First-principles data

Within HSE06-D3(BJ)//r2SCAN+rVV10, the etch step (*Ge)(*Si)(*SiH)GeH + Cl2(g) → (*Ge)(*SiH)GeHCl + *SiCl (Cl2 breaking the Ge-Si back bond) on (2×1)-reconstructed Si0.5Ge0.5(100) surface with each dimer atom terminated by one hydrogen atom (initial Ge coordination: H 1.54, Si 2.40, Si 2.46, Ge 2.44 Å, 2.40 Å bond broken, cell area 1.22 nm²) (remark: its k-points omit Γ, so the gap may be too wide; one random arrangement of the alloy) is found to have a calculated gap of the thin slab with its surface states (before the step) of 2.07 eV, a highest occupied level of the slab (before the step, relative to vacuum) of -5.26 eV, a lowest unoccupied level of the slab (before the step, relative to vacuum) of -3.19 eV, a calculated gap of the thin slab with its surface states (after the step, with any gaseous product gone) of 2.10 eV, a highest occupied level of the slab (after the step, with any gaseous product gone, relative to vacuum) of -5.74 eV and a lowest unoccupied level of the slab (after the step, with any gaseous product gone, relative to vacuum) of -3.64 eV. The reaction O-H* + (O)2Zr(NEtMe)2* → (O)3Zr(NEtMe)* + HNEtMe (later ligand exchange; following O-H* + Zr(NEtMe)4 → O-Zr(NEtMe)3* + HNEtMe and then O-H* + O-Zr(NEtMe)3* → (O)2Zr(NEtMe)2* + HNEtMe; the grafted Zr is bonded to two O and one OH of the surface) on α-Al2O3(0001) hydroxylated to 15.3 bridging OH/nm² (A_cell = 1.37 nm²) was studied in r2SCAN+rVV10, where its calculated gap of the thin slab with its surface states (before the step) equals 3.55 eV, its calculated gap of the thin slab with its surface states (at the transition state) equals 3.89 eV and its calculated gap of the thin slab with its surface states (after the step, with any gaseous product gone) equals 3.86 eV. Within r2SCAN+rVV10, the reaction Al(CH3)3(g) → Al(CH3)2* + CH3* (dissociative adsorption; Al(CH3)2 goes to the P atom and CH3 to the In atom) at two top atoms that face each other across a trough (bare In and bare P) on bare InP(110) (A_cell = 1.47 nm²) (remark: its k-points omit Γ, so the gap may be too wide) is found to have a calculated gap of the thin slab with its surface states (before the step) of 1.96 eV. The reaction O-SnMe(NMe2)2* + NH3 → O-SnMe(NH2)(NMe2)* + HNMe2 (co-reactant's ligand exchange; following O-H* + SnMe(NMe2)3 → O-SnMe(NMe2)2* + HNMe2; the grafted Sn is bonded to one O of the surface) on (101)-oriented alpha-cristobalite SiO2 with a silanol number of 4.9 OH/nm2 (all single silanols) (A_cell = 1.63 nm²) was studied in HSE06-D3(BJ)//r2SCAN+rVV10, where its calculated gap of the thin slab with its surface states (before the step) equals 5.14 eV, its highest occupied level of the slab (before the step, relative to vacuum) equals -6.19 eV, its lowest unoccupied level of the slab (before the step, relative to vacuum) equals -1.06 eV, its calculated gap of the thin slab with its surface states (at the transition state) equals 4.71 eV, its calculated gap of the thin slab with its surface states (after the step, with any gaseous product gone) equals 5.53 eV and its highest occupied level of the slab (after the step, with any gaseous product gone, relative to vacuum) equals -6.75 eV. Within r2SCAN+rVV10, a neutral In atom on Si's site in Si(001)-(2×1):H at −1.5% in-plane strain (A_cell = 2.29 nm²) (remark: its k-points omit Γ, so the gap may be too wide) is found to have a calculated gap of the thin slab with its surface states (with In in the top atomic layer, without that site's H) of 1.21 eV. The etch step (*NH)2(*O)SiF + HF(g) → (*NH)2SiF2 + *OH (HF breaking the Si-O back bond, with a neighbouring group of the surface as the proton's relay) on amorphous Si2N2O with 1.7 NH2, 3.4 OH and 3.4 NH per nm² (at the Si that starts bonded to F at 1.59, O at 1.64, N at 1.69 and N at 1.71 Å, whose 1.64 Å bond breaks, 1.18 nm² cell) was studied in HSE06-D3(BJ)//r2SCAN+rVV10 (remark: one patch of a glass that a learned potential made; one site of one small amorphous model; the surface is metastable, as it has a lower form), where its calculated gap of the thin slab with its surface states (before the step) equals 5.19 eV, its highest occupied level of the slab (before the step, relative to vacuum) equals -6.20 eV and its lowest unoccupied level of the slab (before the step, relative to vacuum) equals -1.01 eV. The reaction H* + H* → H2(g) (recombinative desorption) at neighbouring atoms of two dimers in one row (Si-H and Si-H) on H-covered Si0.25Ge0.75(001)-2×1, strained to the lattice of Si (−3.0%) (A_cell = 2.36 nm²) was studied in HSE06-D3(BJ)//r2SCAN+rVV10 (remark: its k-points omit Γ, so the gap may be too wide; one random arrangement of the alloy), where its calculated gap of the thin slab with its surface states (before the step) equals 2.19 eV, its highest occupied level of the slab (before the step, relative to vacuum) equals -5.13 eV, its lowest unoccupied level of the slab (before the step, relative to vacuum) equals -2.95 eV, its calculated gap of the thin slab with its surface states (at the transition state) equals 1.41 eV, its calculated gap of the thin slab with its surface states (after the step, with any gaseous product gone) equals 1.40 eV and its highest occupied level of the slab (after the step, with any gaseous product gone, relative to vacuum) equals -5.12 eV. Within HSE06-D3(BJ)//r2SCAN+rVV10, the etch step HF(g) → F (on 1 Cu) + H (on 1 O), with the surface's Cu-Cu, Cu-Cu and Cu-Cu formed, and Cu-Cu, Cu-Cu, Cu-Cu, Cu-Cu, Cu-Cu and Cu-Cu parted (HF splitting its H-F bond, starting over Cu and O) on clean Cu2O(111) (A_cell = 1.24 nm²) (remark: the starting surface has a lower form; the surface is metastable, as it has a lower form) is found to have a calculated gap of the thin slab with its surface states (before the step) of 2.05 eV, a highest occupied level of the slab (before the step, relative to vacuum) of -5.84 eV, a lowest unoccupied level of the slab (before the step, relative to vacuum) of -3.79 eV and a calculated gap of the thin slab with its surface states (with the products adsorbed) of 2.04 eV. Within HSE06-D3(BJ)//r2SCAN+rVV10, the etch step *Ga + *AsH2 + HF(g) → *Ga-F + AsH3(g) (HF turning AsH2 into AsH3; once the site has reacted with 2 HF) on bare GaAs(110) (1.35 nm² cell) (remark: its k-points omit Γ, so the gap may be too wide) is found to have a calculated gap of the thin slab with its surface states (before the step) of 2.08 eV, a highest occupied level of the slab (before the step, relative to vacuum) of -6.09 eV, a lowest unoccupied level of the slab (before the step, relative to vacuum) of -4.00 eV, a calculated gap of the thin slab with its surface states (at the transition state) of 2.11 eV, a calculated gap of the thin slab with its surface states (after the step, with any gaseous product gone) of 2.07 eV and a highest occupied level of the slab (after the step, with any gaseous product gone, relative to vacuum) of -6.18 eV. The etch step FNO(g) → F (held as an anion, near the surface but with no covalent bond to it) + NO (near the surface, with no covalent bond to it), with none of the surface's bonds parted, where the NO is held as a cation (the first reaction of FNO near the Si-Si back bond of (*Si)2(*SiCl)SiCl) on Si(100)-(2×1):Cl with one Cl per dimer atom (A_cell = 1.18 nm²) was studied in HSE06-D3(BJ)//r2SCAN+rVV10 (remark: its k-points omit Γ, so the gap may be too wide; the saddle may be that of another motion), where its calculated gap of the thin slab with its surface states (at the transition state) equals 1.14 eV. The etch step (*C)3Si• + PF5(g) → (*C)3SiF + PF4(g) (the dangling bond taking F from PF5) on H-terminated 4H-SiC(0001) (one H per surface Si atom) (A_cell = 0.98 nm²) was studied in HSE06-D3(BJ)//r2SCAN+rVV10 (remark: on the hexagonally stacked one of this polytype's two terraces), where its calculated gap of the thin slab with its surface states (before the step) equals 2.21 eV, its highest occupied level of the slab (before the step, relative to vacuum) equals -5.63 eV, its lowest unoccupied level of the slab (before the step, relative to vacuum) equals -3.42 eV, its calculated gap of the thin slab with its surface states (at the transition state) equals 1.22 eV, its calculated gap of the thin slab with its surface states (after the step, with any gaseous product gone) equals 3.42 eV and its highest occupied level of the slab (after the step, with any gaseous product gone, relative to vacuum) equals -6.71 eV. Within HSE06-D3(BJ)//r2SCAN+rVV10, the reaction Zn(C2H5)2(g) + NH2* → NH(ZnC2H5)* + C2H6(g) (exchange with a surface group; the two bonds swap partners) at a surface Al atom on (10-10) face of AlN, otherwise bare (an adjacent nitrogen terminated by hydrogen, lateral cell area 1.23 nm²) (remark: its k-points omit Γ, so the gap may be too wide; the saddle covers only a later part of the step) is found to have a calculated gap of the thin slab with its surface states (at the transition state) of 3.92 eV. Within HSE06-D3(BJ)//r2SCAN+rVV10, the reaction GaCl(g) → GaCl* (adsorption of a growth species) on bare AlAs(110) (A_cell = 1.36 nm²) (remark: its k-points omit Γ, so the gap may be too wide) is found to have a calculated gap of the thin slab with its surface states (before adsorption) of 2.20 eV, a highest occupied level of the slab (before adsorption, relative to vacuum) of -6.00 eV, a lowest unoccupied level of the slab (before adsorption, relative to vacuum) of -3.80 eV, a calculated gap of the thin slab with its surface states (with the molecule adsorbed) of 2.19 eV, a highest occupied level of the slab (with the molecule adsorbed, relative to vacuum) of -5.83 eV and a lowest unoccupied level of the slab (with the molecule adsorbed, relative to vacuum) of -3.64 eV. Within HSE06-D3(BJ)//r2SCAN+rVV10, the etch step CCl4(g) → CCl3 (on 2 Mg) + Cl (on 2 Mg), where the CCl3 is held only through its Cl, with no bond from its C to the surface (CCl4 breaking its C-Cl bond) on clean MgO(100) (A_cell = 1.41 nm²) is found to have a calculated gap of the thin slab with its surface states (before the step) of 4.87 eV, a highest occupied level of the slab (before the step, relative to vacuum) of -6.11 eV and a lowest unoccupied level of the slab (before the step, relative to vacuum) of -1.24 eV. The etch step (*Ge)2(*GeH)Ge• + CH3Cl(g) → (*Ge)2(*GeH)GeCl + CH3(g) (the dangling bond taking Cl from CH3Cl) on Ge(100)-(2×1):H with one H per dimer atom (A_cell = 1.28 nm²) was studied in HSE06-D3(BJ)//r2SCAN+rVV10 (remark: its k-points omit Γ, so the gap may be too wide), where its calculated gap of the thin slab with its surface states (before the step) equals 1.09 eV, its highest occupied level of the slab (before the step, relative to vacuum) equals -5.11 eV, its lowest unoccupied level of the slab (before the step, relative to vacuum) equals -4.02 eV, its calculated gap of the thin slab with its surface states (at the transition state) equals 1.28 eV, its calculated gap of the thin slab with its surface states (after the step, with any gaseous product gone) equals 1.75 eV and its highest occupied level of the slab (after the step, with any gaseous product gone, relative to vacuum) equals -5.42 eV. Within HSE06-D3(BJ)//r2SCAN+rVV10, the etch step SF6(g) → F (on 1 Si) + SF5 (on 1 N and 1 Si) (SF6 breaking its S-F bond) on clean (0001) face of beta-Si3N4 (A_cell = 1.50 nm²) (remark: the surface is metastable, as it has a lower form) is found to have a calculated gap of the thin slab with its surface states (before the step) of 3.77 eV, a highest occupied level of the slab (before the step, relative to vacuum) of -6.76 eV, a lowest unoccupied level of the slab (before the step, relative to vacuum) of -2.99 eV, a calculated gap of the thin slab with its surface states (after the step, with any gaseous product gone) of 2.02 eV, a highest occupied level of the slab (after the step, with any gaseous product gone, relative to vacuum) of -6.53 eV and a lowest unoccupied level of the slab (after the step, with any gaseous product gone, relative to vacuum) of -4.51 eV.